First-principles data

Calculations on interstitial silicon in B3 AlSb (defect charge of +2) with r2SCAN yield an isotropic on-site force constant of Si of 2.5 eV/Å².